formula	space group	functional	result
triclinic Ba2Ir7O18	P-1	r²SCAN	elastic constant C24 -20.8 GPa; elastic constant C25 -6.2 GPa; elastic constant C26 -10.9 GPa; elastic constant C34 -3.9 GPa; elastic constant C35 -23.6 GPa; elastic constant C36 11.2 GPa
MnGe2F6	P21/c	r2SCAN+U	elastic constant C44 17.3 GPa; elastic constant C55 11.8 GPa; elastic constant C66 9.9 GPa; elastic constant C15 2.3 GPa; elastic constant C25 -2.0 GPa; elastic constant C35 9.1 GPa
Pd5SnGe	P4/mmm	r²SCAN	elastic constant C11 224 GPa; elastic constant C12 145 GPa; elastic constant C13 126 GPa; elastic constant C33 237 GPa; elastic constant C44 70.4 GPa; elastic constant C66 80.3 GPa
monoclinic Sc2Ni6Ga	C2/m	r²SCAN	elastic constant C46 -5.4 GPa
tetragonal Cr2FePt9	P4/mmm	r²SCAN	elastic constant C11 342 GPa; elastic constant C12 193 GPa; elastic constant C13 195 GPa; elastic constant C33 340 GPa; elastic constant C44 110 GPa; elastic constant C66 116 GPa
monoclinic Ca3Ga2P4	C2/c	r²SCAN	elastic constant C44 30.9 GPa; elastic constant C55 38.1 GPa; elastic constant C66 41.1 GPa; elastic constant C15 -1.5 GPa; elastic constant C25 -1.6 GPa; elastic constant C35 -10.7 GPa
monoclinic ScZrNiSi2	C2/m	r²SCAN	elastic constant C46 17.4 GPa
triclinic Ba2BiO4	P1	r²SCAN	elastic constant C45 -0.6 GPa; elastic constant C46 1.6 GPa; elastic constant C56 1.2 GPa
monoclinic C11H15ClN4	P2_1	r2SCAN+rVV10	elastic constant C46 -0.3 GPa
tetragonal CH3O7PrS	P4_3	r2SCAN+rVV10	elastic constant C11 91.2 GPa; elastic constant C12 10.9 GPa; elastic constant C13 28.5 GPa; elastic constant C33 102 GPa; elastic constant C44 27.5 GPa; elastic constant C66 10.4 GPa
La4PtSe2S	P2/m	r2SCAN+rVV10	elastic constant C11 107 GPa; elastic constant C12 48.3 GPa; elastic constant C13 53.1 GPa; elastic constant C22 123 GPa; elastic constant C23 59.6 GPa; elastic constant C33 107 GPa
orthorhombic CeAuAl	Pnma	r²SCAN	elastic constant C11 129 GPa; elastic constant C12 42.6 GPa; elastic constant C13 62.8 GPa; elastic constant C22 134 GPa; elastic constant C23 61.4 GPa; elastic constant C33 92.3 GPa
orthorhombic Sr4PtZn3	Pmm2	r²SCAN	elastic constant C11 44.4 GPa; elastic constant C12 21.6 GPa; elastic constant C13 25.4 GPa; elastic constant C22 58.2 GPa; elastic constant C23 23.3 GPa; elastic constant C33 37.5 GPa
monoclinic PtSn2Bi2Se2	C2/m	r2SCAN+rVV10	elastic constant C11 89.1 GPa; elastic constant C12 22.8 GPa; elastic constant C13 23.8 GPa; elastic constant C22 55.1 GPa; elastic constant C23 23.7 GPa; elastic constant C33 43.4 GPa
rhombohedral Nb2CrCo3	R-3m	r²SCAN	elastic constant C11 299 GPa; elastic constant C12 149 GPa; elastic constant C13 106 GPa; elastic constant C33 304 GPa; elastic constant C44 78.2 GPa; elastic constant C14 14.7 GPa
AlWO4	Cmmm	r2SCAN+U	elastic constant C11 653 GPa; elastic constant C12 52.4 GPa; elastic constant C13 102 GPa; elastic constant C22 450 GPa; elastic constant C23 249 GPa; elastic constant C33 345 GPa
tetragonal Sr2Ni4Ga3Sn	P-4m2	r²SCAN	elastic constant C11 143 GPa; elastic constant C12 45.0 GPa; elastic constant C13 68.7 GPa; elastic constant C33 115 GPa; elastic constant C44 34.1 GPa; elastic constant C66 22.0 GPa
tetragonal Ba4Ru3O10	I4/mmm	r²SCAN	elastic constant C11 283 GPa; elastic constant C12 91.2 GPa; elastic constant C13 78.2 GPa; elastic constant C33 246 GPa; elastic constant C44 58.7 GPa; elastic constant C66 82.8 GPa
monoclinic Rb5NpO6	C2/m	r²SCAN	elastic constant C44 9.1 GPa; elastic constant C55 23.8 GPa; elastic constant C66 17.1 GPa; elastic constant C15 8.7 GPa; elastic constant C25 -2.2 GPa; elastic constant C35 3.2 GPa
tetragonal La4AgIn3	P4/mmm	r²SCAN	elastic constant C11 64.1 GPa; elastic constant C12 35.8 GPa; elastic constant C13 46.9 GPa; elastic constant C33 73.4 GPa; elastic constant C44 32.7 GPa; elastic constant C66 35.0 GPa
maghrebite (MgAl2(AsO4)2(OH)2·8H2O)	-	r²SCAN	elastic constant C24 -8.4 GPa; elastic constant C25 1.5 GPa; elastic constant C26 -1.6 GPa; elastic constant C34 -11.4 GPa; elastic constant C35 -0.1 GPa; elastic constant C36 -1.7 GPa
monoclinic VP3O9	Cc	r2SCAN+U	elastic constant C44 46.4 GPa; elastic constant C55 46.4 GPa; elastic constant C66 56.2 GPa; elastic constant C15 -13.0 GPa; elastic constant C25 -5.4 GPa; elastic constant C35 -4.3 GPa
CaZn13	Fm-3c	r²SCAN	elastic constant C11 181 GPa; elastic constant C12 40.1 GPa; elastic constant C44 43.9 GPa
triclinic Mn2P3O10	P-1	r2SCAN+U	elastic constant C24 1.3 GPa; elastic constant C25 1.9 GPa; elastic constant C26 17.1 GPa; elastic constant C34 16.3 GPa; elastic constant C35 10.0 GPa; elastic constant C36 16.6 GPa